Simulation summary

## Sc4SiBiTe2 (space group R-3m, rhombohedral), spin-orbit: if heavy
Eliashberg theory (on r2SCAN's linear response, with PBEsol's spin-orbit correction) results
r2SCAN superconducting transition temperature from isotropic Eliashberg theory including any spin-orbit correction: 0.0 K
superconducting transition temperature from anisotropic Eliashberg theory in r2SCAN, including any correction for spin-orbit coupling: 0.0 K
λep (r2SCAN, with any SOC correction): 0.19
ω_log (r2SCAN, with any SOC correction): 17.8 meV
Sommerfeld constant from r2SCAN with any spin-orbit coupling correction included: 7.41 mJ/(mol K²)
product λ⟨ω²⟩ of EPC constant and mean square phonon frequency: 87 meV²

## ZnSc3O (space group Pm-3m, cubic), spin-orbit: if heavy
isotropic Eliashberg theory in r2SCAN results
r2SCAN superconducting transition temperature from isotropic Eliashberg theory including any spin-orbit correction: 0.0 K